{"compound": "Ti5Cu", "space_group": "Cmmm", "method": "r2SCAN", "ρ [g/cm^3]": 5.137, "avg. NN distance rNN [Å]": 2.665, "a-axis lattice constant [Å]": 4.534, "cell parameter along the b axis [Å]": 14.34, "cell length c [Å]": 3.011, "avg. NN distance at the Cu site (8 neighbors) [Å]": 2.646}
{"compound": "Ti3WN2", "space_group": "Imm2", "method": "r2SCAN", "ρ [g/cm^3]": 7.923, "avg. NN distance rNN [Å]": 2.032, "a-axis lattice constant [Å]": 4.101, "cell parameter along the b axis [Å]": 4.234, "cell length c [Å]": 8.582, "avg. NN distance at the W site (3 neighbors) [Å]": 2.055}
{"compound": "BaInP", "space_group": "P3m1", "method": "r2SCAN", "ρ [g/cm^3]": 4.979, "avg. NN distance rNN [Å]": 2.905, "a-axis lattice constant [Å]": 4.338, "cell length c [Å]": 5.794, "avg. NN distance at the Ba site (3 neighbors) [Å]": 3.156}
{"compound": "Co3In2Ge", "space_group": "Cmmm", "method": "r2SCAN", "ρ [g/cm^3]": 9.555, "avg. NN distance rNN [Å]": 2.479, "a-axis lattice constant [Å]": 4.295, "cell parameter along the b axis [Å]": 13.38, "cell length c [Å]": 2.898, "avg. NN distance at the In site (14 neighbors) [Å]": 2.850}